Computed values

Formula	Case	Method	Remark	Result
baddeleyite-type hafnium(IV) oxide	Hf self-interstitial, N↑ − N↓ equivalent to 1 μB at q = +1 and 0 μB at q = 0, higher-lying local minimum at q = +1	DD-r2SCAN	such values missed their lab check	photon energy of vertical emission on electron capture at charge +1, if radiative 0.61 eV; vertical optical transition energy for electron ionization at q = 0 2.15 eV
amorphous In-Ga-Zn oxide (In:Ga:Zn = 3:1:2)	Zn atom (bonded to 5 O; to 4 O without the defect; 2.15 Å from the defect) at an O vacancy (charge +2; the missing O was bonded to 2 In and 2 Zn; nearest metals Zn at 2.1 Å, In at 2.4 Å, In at 2.5 Å, Zn at 2.5 Å and In at 3.2 Å)	HSE06 on r2SCAN geometries	such values missed their lab check; a learned potential made the glass	C_Q (e²qQ/h) of ⁶⁷Zn 13.8 MHz